First-principles data

Crystal & System & Theory & Remark & Result \\
\hline
Si(100)-(2×1), with one H on each dimer atom & reaction Si-H* + Hf(NEt2)4 → Si-Hf(NEt2)3* + HNEt2 (ligand exchange on a hydrogen-ended surface), 1.18 nm² cell & rev-vdW-DF2//r²SCAN+rVV10 & not checked against measurements & adsorption energy before reaction (negative if bound) -0.91 eV; reaction energy (from the separated reactants to the separated products) -0.18 eV; reaction energy (from the separated reactants to the separated products, at the best site found) -0.29 eV; reaction energy (from the separated reactants to the adsorbed products, before desorption) -0.42 eV; desorption energy of the gaseous product 0.24 eV \\
α-cristobalite SiO$_2$(101) with single silanols (one OH per surface Si) at 4.9 per nm² & reaction O-MoCl4* + NH3 → O-MoCl3(NH2)* + HCl (co-reactant's ligand exchange; following O-H* + MoCl5 → O-MoCl4* + HCl; the grafted Mo is bonded to one O of the surface), A = 1.63 nm² per surface cell & HSE06-D3(BJ)//r²SCAN+rVV10 with a CCSD(T) cluster correction & not checked against measurements & adsorption energy before reaction (negative if bound) -1.46 eV; reaction energy (from the separated reactants to the separated products) 0.22 eV; reaction energy (from the separated reactants to the adsorbed products, before desorption) -0.29 eV; desorption energy of the gaseous product 0.51 eV \\